Calculated properties

## monoclinic Mn$_4$LiO$_5$ (P2)
r2SCAN+U results
magnetization M: 0.00 Bohr magnetons per atom

## orthorhombic BiK$_2$F$_5$ (Pnma)
r2SCAN+rVV10 results
ρ$_{calc}$: 4.88 g/cc
formation energy with respect to competing phases: -8 meV/atom
atomization energy per atom: 3.99 eV per atom